Calculated properties

Bi₂₄RhSb₇Se₄₈ (Cm, monoclinic) | r2SCAN+rVV10 | volume 29.1 Å³ per atom
O₄VZr (P2/c, monoclinic) | r2SCAN | volume 10.4 Å³ per atom
GePb₃Te₄ (P4/mmm, tetragonal), (112) slab | r2SCAN+rVV10 | surface energy 0.38 J/m²
PtRb₂Te₂ (Immm, orthorhombic) | HSE06 | calculated least direct gap 2.30 eV | calculated band gap with spin-orbit coupling 1.57 eV
GeS₄Zn₂ (I4̄, tetragonal) | r2SCAN | formation energy -0.71 eV per atom
OsTa₅ (C2/m, monoclinic), (101) slab | r2SCAN | work function 4.74 eV
As₃Cd₂Ge₂Sb (C2, monoclinic), (311̄) slab | r2SCAN+rVV10 | surface energy 0.68 J/m²
CoNiPt₂ (P4/mmm, tetragonal), (100) slab | r2SCAN | work function 4.65 eV
CuHf₅Pb₃ (P6₃/mcm, hexagonal), (213̄0) slab | r2SCAN | surface energy 1.43 J/m²
ScNi4Ge2 (P42/mnm), interstitial N | r2SCAN | binding energy of one added N atom -0.42 eV | volume that one added N atom takes up 5.7 Å³ | change of the cell's net moment with one N atom added 0.00 μB
CdTe₃Zn₂ (Cc, monoclinic) | a search for surface states (r2SCAN+rVV10) (remark: may differ on a face or cut of like energy) | calculated reach of empty surface states into the gap 0.00 eV | calculated reach of filled surface states into the gap 0.00 eV | calculated part of the gap that surface states fill 0.00 eV
Ag₂CdGeS₃Te (Cm, monoclinic) | r2SCAN+rVV10 | volume 24.4 Å³ per atom